Calculated properties

| Formula | Space group | System | experimental value | Theory | Result |
|---|---|---|---|---|---|
| cubic manganese telluride | F-43m | (111)-plane biaxial strain: +0.75% | unstrained MnTe (NiAs type, P63/mmc): ordered moment 5 μB (for Mn) | HSE | largest atomic spin magnetic moment 4.535 Bohr magnetons |
| orthorhombic NbAu₅ | Cmmm | - | - | HSE | calculated E_gap 0.00 eV |
| tetragonal dichromium nitride | P4₂/mnm | - | - | mBEEF | DOS within ~0.2 eV of EF 1.102 states/eV per atom |
| hexagonal PdIr₃Ge₂ | P-6m2 | - | - | r²SCAN | DOS within ~0.2 eV of EF 0.410 states/eV per atom |
| Hf2SnGeO8 | Pmmm | - | - | SevenNet-0 (machine-learned potential) | volume per atom 12.0 A^3/atom |
| trigonal HfSn₄Se₁₀ | P-3m1 | +1.5% biaxial strain in (0001), no Poisson relaxation | - | rev-vdW-DF2 | average electron effective mass 0.41 m_0 |
| Sr3NiNb2O9 | P-3m1 | - | - | MACE-MPA-0 (machine-learned potential) | volume per atom 13.3 A^3/atom |
| cubic ScPtCuAl | F-43m | - | - | r²SCAN | incompressibility 145 GPa |